DFT results

SrCaZnP2 (space group Cmc21), La on Ca's site; r2SCAN with HSE06 band edges; donor level (0/+) above Ev 0.97 eV; donor level (0/+) below Ec 0.03 eV
CaₓSr₁₋ₓMoO₄ (x = 0.25) (space group I4₁/a), chemically disordered alloy; r²SCAN; E_mix 4.4 meV/atom; regular-solution interaction parameter 0.141 eV per shared site; theoretical density 4.59 g cm⁻³; (V − V_Vegard)/V_Vegard 0.1 %
SnP₂N₄(100) surface (space group Cmm2), terminated by half a layer of Sn₄N₄ over 4 P, from the bulk band edges; HSE06; ionization energy 5.96 eV
OII-hafnium(IV) oxide, Eu on the Hf site; r2SCAN with HSE06 band edges; no-phonon line energy for hole trapping by the defect in charge state -2 3.89 eV; reorganization energy for hole capture by the q = -2 defect 0.58 eV; average phonon energy for hole capture in charge state -2 69 meV; lower limit on the Huang–Rhys factor for hole capture by a center of charge -2 8.5; classical hole capture barrier from the configuration coordinate diagram (initial charge -2) 4.73 eV; emission maximum assuming radiative hole capture by a center of charge -2 3.31 eV